According to r2SCAN+rVV10, cubic MgCr2Se4 [Fd-3m, no. 227] has a volumetric mass density of 4.85 g/cm³, a formation energy with respect to competing phases of -8 meV/atom and a cohesive energy of 3.90 eV atom⁻¹.
According to HSE, LiPbCl3 [Cmcm] has a calculated VBM–CBM gap of 4.72 eV.
At the HSE level, BeCdSi2P4 [I-42m] shows a calculated smallest direct band-gap energy E_g,dir of 1.47 eV.
At the AMSET (on r2SCAN's bands) level, GeSi3 [P-4m2] shows a μ_e in the photovoltaic cell of 9146.5 cm²/Vs and a hole mobility (μ_h) of the cell's absorber of 2876.4 cm²/Vs.
According to r2SCAN+DMFT at 600 K with J = 0.4 eV and a fixed double counting, orthorhombic MnFe2B4 [Immm, no. 71] (j: 0.4, double counting: fixed, bands: r2scan, kelvin: 600) has a magnetic-ion share of the DMFT DOS at the gap edge where that share is smaller (0 if gapless or if a wide band sets the gap) of 0.00 %.
At the r2SCAN+rVV10 level, tetragonal SrAgTeF [P4/nmm, no. 129] shows a volumetric mass density of 6.38 g/cm³, a formation energy with respect to competing phases of -25 meV/atom and a cohesive energy of 4.30 eV atom⁻¹.
At the r²SCAN level, tetragonal Ti2NbZn [I4/mmm, no. 139] shows an elastic shear modulus of 52 GPa and a modulus of elasticity of 136 GPa.
According to diffusion Monte Carlo on cohesion (with LDA's fixed nodes), tetragonal ZnBeSe2 [I-42d, no. 122] has a cohesive energy E_coh from diffusion quantum Monte Carlo of 3.39 eV atom⁻¹.
At the r²SCAN level, the (11-2) surface of Ca3LaCr2Ti2O12 [P1] shows an E_surf of 1.33 J m-2.
According to r²SCAN, orthorhombic NiSnSb2 [Immm, no. 71] has a volumetric mass density of 7.31 g/cm³, a formation energy with respect to competing phases of 40 meV/atom, a cohesive energy of 3.33 eV atom⁻¹ and a total density of states (TDOS) at E_F of 0.37 per eV per atom.
At the r²SCAN level, orthorhombic Ta3GaC [Cmcm, no. 63] shows a formation energy of -0.56 eV atom⁻¹.
According to r²SCAN, tetragonal MnFeCo2 [P4/mmm, no. 123] has a magnetization M of 2.27 Bohr magnetons per atom.